Computed values

When RhAl3 (#221) is calculated with PBEsol, the lattice constant a is 3.843 Å, the density is 5.378 g/cm³, the mean distance to the nearest neighbour is 2.718 Å and the shortest distance between two atoms is 2.718 Å.